Simulation summary

a-Y2O3, reaction Y-O + H2 → Y-H + H-O of one molecule with one Y-O bond, at one 2.28 Å bond picked for a low product, with the attacked Y bonded to 6 O, and the leaving O to 4 Y at angles of 89°, 100° and 134° to the bond, before the molecule comes by r2SCAN+rVV10 (remark: a learned potential made the glass) => Bader charge on the attacked Y atom 2.16 e, net Bader charge on the departing O -1.46 e